When CoIrSc2 [No. 225] is calculated with r2SCAN, the size of the spin moment per cobalt atom with spin-orbit interaction included is 1.34 μB.
We ran r2SCAN+U on Cs3UI2Cl6 [C2/m] and found that its size of the spin moment per uranium atom with spin-orbit interaction included is 1.05 μB and its net spin magnetic moment including spin–orbit interaction is 0.93 μB per formula unit.
We ran r2SCAN+U on Ca2CoO6Pt [No. 2] and found that its size of the spin moment per cobalt atom with spin-orbit interaction included is 2.90 μB, its size of the spin moment per platinum atom with spin-orbit interaction included is 0.07 μB and its size of the spin moment per oxygen atom with spin-orbit interaction included is 0.08 μB.
When Y12Co6Te [Im-3] is calculated with r2SCAN, the size of the spin moment per cobalt atom with spin-orbit interaction included is 0.95 μB and the net spin magnetic moment including spin–orbit interaction is 1.95 μB per formula unit.
We ran r2SCAN on AgBiO5V [No. 2] and found that its size of the spin moment per silver atom with spin-orbit interaction included is 0.41 μB.
When Cl6OsRb2 [No. 139] is calculated with r2SCAN+rVV10, the size of the spin moment per osmium atom with spin-orbit interaction included is 1.06 μB.
When HfZrFeNi [F-43m] is calculated with r2SCAN, the size of the spin moment per hafnium atom with spin-orbit interaction included is 0.19 μB, the size of the spin moment per zirconium atom with spin-orbit interaction included is 0.19 μB, the size of the spin moment per iron atom with spin-orbit interaction included is 1.67 μB, the size of the spin moment per nickel atom with spin-orbit interaction included is 0.54 μB and the net spin magnetic moment including spin–orbit interaction is 1.43 μB per formula unit.
When Hf2FeZn [P4/mmm] is calculated with r2SCAN, the size of the spin moment per hafnium atom with spin-orbit interaction included is 0.27 μB, the size of the spin moment per iron atom with spin-orbit interaction included is 1.64 μB and the net spin magnetic moment including spin–orbit interaction is 0.52 μB per formula unit.
We ran r2SCAN+rVV10 on Rb3S8TiU3 [No. 166] and found that its size of the spin moment per uranium atom with spin-orbit interaction included is 2.12 μB, its size of the spin moment per titanium atom with spin-orbit interaction included is 1.11 μB and its net spin magnetic moment including spin–orbit interaction is 8.66 μB per formula unit.
We ran r2SCAN on Ca3Ni7Pt2 [R-3m] and found that its size of the spin moment per platinum atom with spin-orbit interaction included is 0.15 μB and its net spin magnetic moment including spin–orbit interaction is 2.98 μB per formula unit.
When KPu2Cl7 [Cmmm] is calculated with r2SCAN+U, the size of the spin moment per plutonium atom with spin-orbit interaction included is 4.54 μB.
We ran r2SCAN on HfCrB4 [Cmmm] and found that its size of the spin moment per chromium atom with spin-orbit interaction included is 1.19 μB.